the SiCl2F2* → SiCl2F* + F* step on ruthenium/silicon-terminated CsCl-type RuSi(110) was studied in r2SCAN+rVV10//rev-vdW-DF2 (remark: the same calculation in rev-vdW-DF2 missed its lab check; DFT didn't follow the whole path), where its ETS − EIS, with the adsorbed reactant as initial state equals 0.96 eV and its saddle-point energy with respect to the gaseous reactant equals 0.54 eV. Within optB88-vdW//rev-vdW-DF2, the fragmentation of surface-bound Mo(HCl)(NH2)Cl3 into surface-bound Mo(NH2)Cl3 and HCl on the (001) face of beta-Mo2N terminated by molybdenum and nitrogen (remark: the same calculation in rev-vdW-DF2 missed its lab check) is found to have an ETS − EIS, with the adsorbed reactant as initial state of 0.20 eV. Within RPBE//rev-vdW-DF2, the SiF3CH3* fragmentation step giving CH3* + SiF3* on an Mo(110) slab (remark: the saddle is mainly another motion than the bond's breaking; the reactant is unbound in this method, so this means little) is found to have an ETS − EIS, with the adsorbed reactant as initial state of 0.87 eV. Within RPBE//rev-vdW-DF2, splitting of CHCCH* into CHC* + CH* on the mixed nitrogen/titanium-terminated TiN(100) surface is found to have an ETS − EIS, with the adsorbed reactant as initial state of 2.11 eV. Within r2SCAN+rVV10//rev-vdW-DF2, CCHCHC(C)C(a) → CCHCHCC(a) + C(a) on the iridium (211) surface (remark: the same calculation in rev-vdW-DF2 missed its lab check) is found to have an ETS − EIS, with the adsorbed reactant as initial state of 1.54 eV. the reaction Zn(C2H5)(acac)* → Zn(acac)* + C2H5* on Ru(0001) (acac: acetylacetonate) was studied in rev-vdW-DF2 (remark: this method missed its lab check), where its ETS − EIS, with the adsorbed reactant as initial state equals 0.29 eV and its saddle-point energy with respect to the gaseous reactant equals -2.31 eV. Within optB88-vdW//rev-vdW-DF2, the reaction Ru(chd)(CO)2* → Ru(chd)(CO)* + CO* on Al-terminated RuAl(100) (chd: 1,3-cyclohexadiene) (remark: the same calculation in rev-vdW-DF2 missed its lab check) is found to have an ETS − EIS, with the adsorbed reactant as initial state of 1.49 eV. Within r2SCAN+rVV10//rev-vdW-DF2, the reaction Al(CH3CH(CH2)CH3)(acac)* → Al(acac)* + CH3CH(CH2)CH3* on Al-terminated θ-CuAl2(001) (acac: acetylacetonate) (remark: the same calculation in rev-vdW-DF2 missed its lab check) is found to have an ETS − EIS, with the adsorbed reactant as initial state of 1.50 eV.